Computed values

When the (100) surface of rutile-type ZrO2 (P42/mnm) (7.4 Å film) is calculated with SevenNet-l3i5 (machine-learned potential), the surface formation energy is 1.10 J/m^2. In the lab, ZrO2 (amorphous) shows a mean surface energy of 0.7 J/m² (surface enthalpy, derived from experimental data). We ran SevenNet-l3i5 (machine-learned potential) on the (110) surface of TiMoCoAu (P4mm) (9.0 Å film) and found that its surface formation energy is 1.64 J/m^2. When the zinc blende cadmium(II) selenide(110) surface (6.6 Å thick film) is calculated with bond-order (force field), the surface formation energy is 0.75 J/m^2. We ran PET-OMat-S (machine-learned potential) on the Al4CuRu(100) surface (P4/nmm, #129) (8.3 Å thick film) and found that its surface formation energy is 1.22 J/m^2. We ran PET-OMat-S (machine-learned potential) on the Ni3Pd2(100) surface (C2/m, #12) (3.7 Å thick film) and found that its surface formation energy is 1.85 J/m^2. We ran MACE-MPA-0+D3(BJ) (machine-learned potential) on the Al2InSbAs2(100) surface (Imm2, #44) (6.3 Å thick film) and found that its surface formation energy is 0.70 J/m^2. When the GaAl2In3P3As3(010) surface (Cm, #8) (18.4 Å thick film) is calculated with MS2 (remark: doubtful: it includes the strain energy of another functional's geometry), the surface formation energy is 0.77 J/m^2. When the O3-ScNaO2(11-20) surface (4.7 Å thick film) is calculated with GGA-PBEsol, the surface formation energy is 1.72 J/m^2. When the Al2Ru(110) surface (I4/mmm, #139) (4.5 Å thick film) is calculated with GGA-PBE, the surface formation energy is 1.75 J/m^2. We ran GGA-PBEsol on the (100) surface of CoFe (Cmmm) (9.7 Å film) and found that its surface formation energy is 2.93 J/m^2. We ran LDA on the Ag2Mo3(100) surface (C2/m, #12) (13.6 Å thick film) (remark: doubtful: it includes the strain energy of another functional's geometry) and found that its surface formation energy is 2.70 J/m^2. We ran EAM (force field) on the (010) surface of CoCuAl2 (Cmmm) (14.0 Å film) and found that its surface formation energy is 1.28 J/m^2. We ran GGA-PBE on the ordered NiP0.5As0.5(11-20) surface (P-6m2, #187) (7.0 Å thick film) (remark: doubtful: it includes the strain energy of another functional's geometry) and found that its surface formation energy is 0.66 J/m^2. We ran GGA-PBE on the TaTiSi2(100) surface (Immm, #71) (3.6 Å thick film) and found that its surface formation energy is 2.03 J/m^2. When the ordered MoAs0.5P0.5(100) surface (Pmn21, #31) (9.8 Å thick film) is calculated with WC (remark: doubtful: it includes the strain energy of another functional's geometry), the surface formation energy is 2.05 J/m^2. We ran GGA-PBEsol on the (001) surface of MnP-type NiSi (Pnma) (14.0 Å film) (remark: doubtful: it includes the strain energy of another functional's geometry) and found that its surface formation energy is 2.10 J/m^2. We ran r²SCAN on the alpha-quartz germanium(IV) oxide(0001) surface (9.6 Å thick film) (remark: doubtful: it includes the strain energy of another functional's geometry) and found that its surface formation energy is 0.62 J/m^2. When the ordered In0.5Al0.5N(110) surface (I-42d, #122) (8.4 Å thick film) is calculated with SevenNet-0+D3(BJ) (machine-learned potential), the surface formation energy is 2.02 J/m^2. When the monoclinic cobalt monogermanide(100) surface (C2/m, #12) (17.1 Å thick film) is calculated with SevenNet-0 (machine-learned potential), the surface formation energy is 1.53 J/m^2. When the SnAu2Te3(100) surface (Imm2, #44) (6.8 Å thick film) is calculated with GGA-PBEsol, the surface formation energy is 0.27 J/m^2. When the ordered KCl0.5I0.5(11-20) surface (R-3m, #166) (4.5 Å thick film) is calculated with LDA, the surface formation energy is 0.25 J/m^2. When the orthorhombic ruthenium ditelluride(010) surface (12.8 Å thick film) is calculated with PET-OMat-S (machine-learned potential), the surface formation energy is 0.84 J/m^2. We ran GGA-PBEsol on the Pd2SrAs2(100) surface (P4/nmm, #129) (6.6 Å thick film) and found that its surface formation energy is 0.91 J/m^2. When the cubic aluminium nitride(110) surface (F-43m, #216) (4.6 Å thick film) is calculated with GGA-PBE (remark: doubtful: it includes the strain energy of another functional's geometry), the surface formation energy is 2.37 J/m^2.